DFT results

1. AuS2At in C2/m: r²SCAN+D4 formation energy 0.0 eV per atom
2. CsReN2S in Pbcm: DFT-r2SCAN formation energy -0.5 eV per atom
3. TlAlSe2 in I-4m2: HSEsol formation energy -0.8 eV per atom
4. RbBiO3 in Cmcm: r²SCAN+rVV10 formation energy -1.3 eV per atom
5. Ba5Gd2Te4Se4 in Cmmm: r²SCAN+rVV10 formation energy -2.1 eV per atom
6. Rb3Au7 in Cmmm: DFT-r2SCAN formation energy -0.3 eV per atom
7. Li4OsTaO7 in P1: DFT-r2SCAN formation energy -2.2 eV per atom
8. La5Co19 in R-3m: DFT-r2SCAN formation energy 0.1 eV per atom
9. VFe2Ir3 in C2/m: DFT-r2SCAN formation energy -0.3 eV per atom
10. HfOS in P3m1: r²SCAN+D4 formation energy -2.6 eV per atom
11. ThPa4P5 in I4/m: DFT-r2SCAN formation energy -1.5 eV per atom
12. NaCo2O4 in C2/m: r²SCAN+U formation energy -1.3 eV per atom
13. Hg2NiWO6 in Imm2: DFT-r2SCAN formation energy -1.2 eV per atom
14. Sr2LaN2 in P63/mmc: r²SCAN+rVV10 formation energy -1.1 eV per atom
15. CuB2PS6 in C2: HSEsol formation energy -0.3 eV per atom
16. MnCrTeO6 in Pc: r²SCAN+U formation energy -1.8 eV per atom